Computed values

Rb2Y2UTe6 (C2/m) | r2SCAN+rVV10 | rubidium 4p occupation number per atom 6.0 | VBM-referenced center of mass of the occupied Rb 4p partial DOS -11.24 eV | yttrium 4d occupation number per atom 1.8 | uranium 6d occupation number per atom 2.4 | uranium 5f occupation number per atom 2.9 | VBM-referenced center of mass of the occupied U 5f partial DOS -0.48 eV
Np2Cs5F12 (#12) | DFT-r2SCAN | volume per atom 22.0 Å³ per atom
CdPbLi2F8 (#65) | DFT-r2SCAN | theoretical bandgap energy 2.65 eV
NiFr2H6 (#225) | DFT-r2SCAN | nickel 3d occupation number per atom 8.7 | VBM-referenced center of mass of the occupied Ni 3d partial DOS -0.60 eV | hydrogen 1s occupation number per atom 1.3 | VBM-referenced center of mass of the occupied H 1s partial DOS -1.10 eV
NpSc2Cs3Te6 (#12) | r2SCAN+rVV10 | volume per atom 37.3 Å³ per atom
GaIn12Mg6 (#148) | DFT-r2SCAN | gallium 4p occupation number per atom 2.6 | occupied Ga 4p band center relative to the Fermi level -3.51 eV
Al5RhCo4 (#123) | DFT-r2SCAN | volume per atom 11.8 Å³ per atom
AuIn7 (Fm-3m) | DFT-r2SCAN | volume per atom 24.7 Å³ per atom
Ni2TaSb2 (#62) | r2SCAN+rVV10 | ρλ along the worst axis 191 ×10⁻¹⁶ Ω m²
ordered SrGa1.5Al2.5 (#72) | DFT-r2SCAN | principal component of the electric field gradient at the strontium site 1.77 ×10²¹ V/m² | electric field gradient asymmetry η at the strontium nucleus 0.06 | absolute value of the nuclear quadrupole coupling constant of strontium 13.0 MHz | highest NQR transition frequency for Sr 2.17 MHz
Ir5Ca2Si4 (#69) | DFT-r2SCAN | spectral width of the indefinite-permittivity range 0.10 eV | mean imaginary part of the interband dielectric function from 800 to 2500 nm 27
ZnPt5Te (#123) | DFT-r2SCAN | N(EF) with SOC 0.22 per eV per atom
BaAg4Sn6 (P-6m2) | DFT-r2SCAN | spectral width of the indefinite-permittivity range 0.00 eV | mean imaginary part of the interband dielectric function from 800 to 2500 nm 74
Ru2Sm3Ge4 (#12) | DFT-r2SCAN | g(EF) 0.43 per eV per atom
Hf3Zr (Imm2) | DFT-r2SCAN | distance between nearest hafnium atoms 3.13 angstrom | first-neighbor distance r(Hf–Zr) 3.13 angstrom
SrCdIn2Cl6 (P4mm) | r2SCAN+rVV10 | principal component of the electric field gradient at the indium site 0.57 ×10²¹ V/m² | electric field gradient asymmetry η at the indium nucleus 0.13 | absolute value of the nuclear quadrupole coupling constant of indium 10.6 MHz | highest NQR transition frequency for In 1.77 MHz
Ca2(HF)2(AsF6)(HF2)2F (P4322) | DFT-HSE06 | theoretical bandgap energy 8.00 eV
ZrMg2 (#12) | DFT-r2SCAN | Im ε_inter at ħω = 0.5 eV 60 | Im ε_inter at ħω = 0.75 eV 47 | Im ε_inter at ħω = 1 eV 39 | Im ε_inter at ħω = 1.25 eV 37 | Im ε_inter at ħω = 1.5 eV 31 | Im ε_inter at ħω = 2 eV 25
Zn4Au2Y (#136) | DFT-r2SCAN | σ_abs/V for a small spherical nanoparticle in water at λ = 400–700 nm 15 μm²/μm³ | σ_abs/V for a small spherical nanoparticle in water at λ = 700–1350 nm 4.0 μm²/μm³
Pd12V3Nb (#123) | DFT-r2SCAN | net magnetic moment μ 0.00 μB per atom
HfPd7Sb2 (I4/mmm) | DFT-r2SCAN | real part of the dielectric function at 633 nm 0.43 | ε2 at 633 nm 32
Ir5RhW2 (#38) | DFT-r2SCAN | elastic tensor component C11 698 GPa | elastic tensor component C12 223 GPa | elastic tensor component C13 230 GPa | elastic tensor component C22 657 GPa | elastic tensor component C23 215 GPa | elastic tensor component C33 647 GPa
Nb3UMg2N6 (#12) | DFT-r2SCAN | first-neighbor distance r(Nb–N) 2.11 angstrom | first-neighbor distance r(Mg–N) 2.19 angstrom | first-neighbor distance r(U–N) 2.27 angstrom
Ca3TiNb3N8 (R-3m) | DFT-r2SCAN | E_form -1.37 eV per atom
Cd2KCl5 (#63) | r2SCAN+rVV10 | first-neighbor distance r(Cd–Cl) 2.56 angstrom | first-neighbor distance r(K–Cl) 3.16 angstrom
Rb2RhAgH6 (P-3m1) | DFT-r2SCAN | average Bader charge of Rb 0.82 e | average Bader charge of Rh 0.15 e | average Bader charge of Ag 0.22 e | average Bader charge of H -0.34 e
SnLaCa (#139), Sn-119 Moessbauer spectrometry | DFT-r2SCAN | isomer shift at Sn nuclei (CaSnO3 or SnO2 standard) 1.81 mm/s | Sn Mössbauer ΔEQ 0.06 mm/s | principal component of the electric field gradient at the tin site -0.68 ×10²¹ V/m² | electric field gradient asymmetry η at the tin nucleus 0.00
C5H6N2S (#15) | r2SCAN+rVV10 | elastic tensor component C44 4.7 GPa | elastic tensor component C55 10.3 GPa | elastic tensor component C66 7.7 GPa | elastic tensor component C15 -1.8 GPa | elastic tensor component C25 -3.9 GPa | elastic tensor component C35 10.7 GPa
InTiZr2N (#123) | DFT-r2SCAN | ρλ along the worst axis 46.0 ×10⁻¹⁶ Ω m²
NbTi8AlCa10Si10O50 (#2) | DFT-r2SCAN | average QTAIM atomic volume of Ca 11.9 Å^3 | average QTAIM atomic volume of Al 3.2 Å^3 | average QTAIM atomic volume of Ti 6.7 Å^3 | average QTAIM atomic volume of Nb 8.7 Å^3 | average QTAIM atomic volume of Si 2.8 Å^3 | average QTAIM atomic volume of O 14.1 Å^3
Au2Mg9Sr (#141) | DFT-r2SCAN | real part of the dielectric function at 633 nm -18 | ε2 at 633 nm 15
NbLaSi3 (#194) | DFT-r2SCAN | 5d-projected local density of states at the Fermi level per eV per lanthanum atom 0.29 | 4f-projected local density of states at the Fermi level per eV per lanthanum atom 0.15 | 4d-projected local density of states at the Fermi level per eV per niobium atom 1.20 | 3p-projected local density of states at the Fermi level per eV per silicon atom 0.24